Simulation summary

Compound & Space group & System & Functional & Remark & Result \\
\hline
Cd3HgZn2Te6 & Cm & +2% biaxial strain in the (100) plane & PET-MAD-S 1.6 (machine-learned potential) & - & mean atomic volume 33.3 Å^3/atom \\
Na2TlAsSe4 & No. 121 & - & DFT (LDA) & doubtful & direction-averaged hole mass mh (harmonic mean) 0.794 mₑ \\
FeCu4S4 & No. 121 & uniaxially strained by +3% along [001], zero transverse strain & hybrid DFT (HSE06) & - & electronic density of states near the Fermi level (within about 0.2 eV) 0.278 states/eV per atom; spin polarization ratio near the Fermi energy 90.58 %; largest local magnetic moment (spin contribution) 3.627 μ_B; strain energy per atom 4.612 meV/atom; applied uniaxial stress (σ > 0 for tension) 2.764 GPa \\
GaVO4 & Cmcm & - & vdW-DF-C09 & - & computed Eg^dir 3.100 eV \\
YSc3 & No. 194 & - & hybrid DFT (HSE06) & - & computed Eg 0.00 eV \\
Sn3Ge5 & No. 115 & (110) plane strained biaxially by +0.75% & hybrid DFT (HSE06) & - & strain energy per atom 0.981 meV/atom; mean biaxial stress (tension positive) 0.763 GPa \\
Mg2Zn2S3Te & No. 38 & [010] axis strained uniaxially by -3.6% & DFT-PBEsol & doubtful & mean high-frequency relative permittivity 5.755; n∞ (orientational average) 2.399 \\
AlSCl & P3m1 & +0.5% uniaxial strain along [1-100] & HSE06+D3 & - & lowest zone-center optical phonon frequency (negative if imaginary) 80.91 cm⁻¹ \\